Calculated properties

With r2SCAN, we obtain for monoclinic Li2MgSiO4 (P2/c) a K0 of 139 GPa.
Calculations on orthorhombic Zr2TiW3 (Cmcm) with PBE yield a K0 of 180 GPa.